DFT results

We ran DFT-LDA on Au1 Pd2 V1 (P4/mmm) (under uniaxial strain of +1.5% in the [100] direction) and found that its density of states within about 0.2 eV of the Fermi level is 0.879 states/eV per atom and its mean Fermi velocity is 4.101 10⁵ m/s. When Au1 Ni1 Ru1 V1 (Pmmm) is calculated with WC, the density of states within about 0.2 eV of the Fermi level is 0.844 states/eV per atom, the mean Fermi velocity is 2.418 10⁵ m/s, the spin polarisation near the Fermi level is 48.80 % and the largest spin moment on one atom is 0.569 μB. We ran GGA-PBEsol on Ga3 Pt1 Sr1 (I4mm) (at p = 5 GPa) and found that its density of states within about 0.2 eV of the Fermi level is 0.393 states/eV per atom. We ran vdW-DF3-opt2 on Pd5 S1 Sc1 (P4/mmm) (remark: doubtful: the average over energy may be far from the value at the Fermi level itself, and can even change the other way) and found that its density of states within about 0.2 eV of the Fermi level is 0.484 states/eV per atom.